Within r2SCAN+SOC + Boltzmann transport with a constant mean free path, La2Zn5Sn in Cmcm (r2SCAN structure, axes a < c < b) (remark: not checked against measurements) is found to have a transverse orbital magnetoresistance Δρ/ρ at Bλ = 100 T nm (averaged over three axes) of 3.7 %, a transverse orbital magnetoresistance Δρ/ρ at Bλ = 1000 T nm (averaged over three axes) of 84 %, a longitudinal Lorentz-force magnetoresistance Δρ/ρ_0 (three-axis mean, B × mean free path = 100 T nm) of 1.5 % and a longitudinal Lorentz-force magnetoresistance Δρ/ρ_0 (three-axis mean, B × mean free path = 1000 T nm) of 30 %.
Li2Pt in P6/mmm (r2SCAN structure) was studied in r2SCAN+SOC + Boltzmann transport with a constant mean free path (remark: not checked against measurements; the lattice has imaginary phonons at 295 K in one or more functionals), where its transverse orbital magnetoresistance Δρ/ρ at Bλ = 100 T nm (averaged over three axes) equals 0.29 %, its transverse orbital magnetoresistance Δρ/ρ at Bλ = 1000 T nm (averaged over three axes) equals 17 %, its longitudinal Lorentz-force magnetoresistance Δρ/ρ_0 (three-axis mean, B × mean free path = 100 T nm) equals 0.13 % and its longitudinal Lorentz-force magnetoresistance Δρ/ρ_0 (three-axis mean, B × mean free path = 1000 T nm) equals 7.7 %.
Within PBEsol + Boltzmann transport with a constant mean free path, MnP-type PdSn (relaxed using the r2SCAN functional, b the shortest axis and c the longest) (remark: not checked against measurements) is found to have a transverse orbital magnetoresistance Δρ/ρ at Bλ = 100 T nm (averaged over three axes) of 1.6 %, a transverse orbital magnetoresistance Δρ/ρ at Bλ = 1000 T nm (averaged over three axes) of 34 %, a longitudinal Lorentz-force magnetoresistance Δρ/ρ_0 (three-axis mean, B × mean free path = 100 T nm) of 0.56 % and a longitudinal Lorentz-force magnetoresistance Δρ/ρ_0 (three-axis mean, B × mean free path = 1000 T nm) of 11 %.
Within PBEsol + Boltzmann transport with a constant mean free path, LiRhAl2 in Fm-3m (r2SCAN structure) (remark: not checked against measurements) is found to have a transverse orbital magnetoresistance Δρ/ρ at Bλ = 100 T nm (averaged over three axes) of 0.38 %, a transverse orbital magnetoresistance Δρ/ρ at Bλ = 1000 T nm (averaged over three axes) of 15 %, a longitudinal Lorentz-force magnetoresistance Δρ/ρ_0 (three-axis mean, B × mean free path = 100 T nm) of 0.24 % and a longitudinal Lorentz-force magnetoresistance Δρ/ρ_0 (three-axis mean, B × mean free path = 1000 T nm) of 9.7 %.
OsSiZr in Pnma (relaxed using the r2SCAN functional, b the shortest axis and c the longest) was studied in r2SCAN + Boltzmann transport with a constant mean free path (remark: not checked against measurements; it has a gap, or nearly one, in some functional, so may be no metal), where its transverse orbital magnetoresistance Δρ/ρ at Bλ = 100 T nm (averaged over three axes) equals 2.7 %, its transverse orbital magnetoresistance Δρ/ρ at Bλ = 1000 T nm (averaged over three axes) equals 120 %, its longitudinal Lorentz-force magnetoresistance Δρ/ρ_0 (three-axis mean, B × mean free path = 100 T nm) equals 0.41 % and its longitudinal Lorentz-force magnetoresistance Δρ/ρ_0 (three-axis mean, B × mean free path = 1000 T nm) equals 6.7 %.
Within PBEsol + Boltzmann transport with a constant mean free path, L12 Al₃Zr in Pm3̄m (at the r2SCAN equilibrium geometry) (remark: not checked against measurements) is found to have a transverse orbital magnetoresistance Δρ/ρ at Bλ = 100 T nm (averaged over three axes) of 1.0 %, a transverse orbital magnetoresistance Δρ/ρ at Bλ = 1000 T nm (averaged over three axes) of 32 %, a longitudinal Lorentz-force magnetoresistance Δρ/ρ_0 (three-axis mean, B × mean free path = 100 T nm) of 0.59 % and a longitudinal Lorentz-force magnetoresistance Δρ/ρ_0 (three-axis mean, B × mean free path = 1000 T nm) of 13 %.
CaGe₂Ru₂ in I4/mmm (at the r2SCAN equilibrium geometry) was studied in r2SCAN+SOC + Boltzmann transport with a constant mean free path (remark: not checked against measurements), where its transverse orbital magnetoresistance Δρ/ρ at Bλ = 100 T nm (averaged over three axes) equals 1.3 %, its transverse orbital magnetoresistance Δρ/ρ at Bλ = 1000 T nm (averaged over three axes) equals 50 %, its longitudinal Lorentz-force magnetoresistance Δρ/ρ_0 (three-axis mean, B × mean free path = 100 T nm) equals 0.55 % and its longitudinal Lorentz-force magnetoresistance Δρ/ρ_0 (three-axis mean, B × mean free path = 1000 T nm) equals 9.9 %.
ScRhSi in Pnma (r2SCAN structure, axes b < a < c) was studied in LAK + Boltzmann transport with a constant mean free path (remark: not checked against measurements), where its transverse orbital magnetoresistance Δρ/ρ at Bλ = 100 T nm (averaged over three axes) equals 0.50 %, its transverse orbital magnetoresistance Δρ/ρ at Bλ = 1000 T nm (averaged over three axes) equals 23 %, its longitudinal Lorentz-force magnetoresistance Δρ/ρ_0 (three-axis mean, B × mean free path = 100 T nm) equals 0.19 % and its longitudinal Lorentz-force magnetoresistance Δρ/ρ_0 (three-axis mean, B × mean free path = 1000 T nm) equals 7.6 %.
Ir₇La₂ in R3̄m (at the r2SCAN equilibrium geometry) was studied in LAK + Boltzmann transport with a constant mean free path (remark: not checked against measurements), where its transverse orbital magnetoresistance Δρ/ρ at Bλ = 100 T nm (averaged over three axes) equals 5.2 %, its transverse orbital magnetoresistance Δρ/ρ at Bλ = 1000 T nm (averaged over three axes) equals 97 %, its longitudinal Lorentz-force magnetoresistance Δρ/ρ_0 (three-axis mean, B × mean free path = 100 T nm) equals 2.5 % and its longitudinal Lorentz-force magnetoresistance Δρ/ρ_0 (three-axis mean, B × mean free path = 1000 T nm) equals 31 %.
AsCdPt₅ in P4/mmm (at the r2SCAN equilibrium geometry) was studied in PBEsol + Boltzmann transport with a constant mean free path (remark: not checked against measurements), where its transverse orbital magnetoresistance Δρ/ρ at Bλ = 100 T nm (averaged over three axes) equals 1.9 %, its transverse orbital magnetoresistance Δρ/ρ at Bλ = 1000 T nm (averaged over three axes) equals 38 %, its longitudinal Lorentz-force magnetoresistance Δρ/ρ_0 (three-axis mean, B × mean free path = 100 T nm) equals 0.73 % and its longitudinal Lorentz-force magnetoresistance Δρ/ρ_0 (three-axis mean, B × mean free path = 1000 T nm) equals 15 %.
Within PBEsol + Boltzmann transport with a constant mean free path, beta1-Cu3Al in Fm-3m (r2SCAN structure) (remark: not checked against measurements; the lattice has imaginary phonons at 295 K in one or more functionals) is found to have a transverse orbital magnetoresistance Δρ/ρ at Bλ = 100 T nm (averaged over three axes) of 0.74 %, a transverse orbital magnetoresistance Δρ/ρ at Bλ = 1000 T nm (averaged over three axes) of 17 %, a longitudinal Lorentz-force magnetoresistance Δρ/ρ_0 (three-axis mean, B × mean free path = 100 T nm) of 0.27 % and a longitudinal Lorentz-force magnetoresistance Δρ/ρ_0 (three-axis mean, B × mean free path = 1000 T nm) of 7.8 %.
Within r2SCAN + Boltzmann transport with a constant mean free path, L10 RhV (at the r2SCAN equilibrium geometry) (remark: not checked against measurements; the lattice has imaginary phonons at 295 K in one or more functionals) is found to have a transverse orbital magnetoresistance Δρ/ρ at Bλ = 100 T nm (averaged over three axes) of 0.39 %, a transverse orbital magnetoresistance Δρ/ρ at Bλ = 1000 T nm (averaged over three axes) of 11 %, a longitudinal Lorentz-force magnetoresistance Δρ/ρ_0 (three-axis mean, B × mean free path = 100 T nm) of 0.16 % and a longitudinal Lorentz-force magnetoresistance Δρ/ρ_0 (three-axis mean, B × mean free path = 1000 T nm) of 4.8 %.